Simulation summary

PBEsol gives LaMnPS (P4/nmm) (at 8 GPa) a unit cell dimension a of 3.718 Å, a lattice parameter c of 9.763 Å, a calculated density of 6.322 g/cm3, a mean nearest-neighbor separation of 2.510 Å, a shortest bond length from La to its first coordination sphere of 2.876 Å and a distance from lanthanum to the furthest atom in its first coordination sphere of 3.267 Å.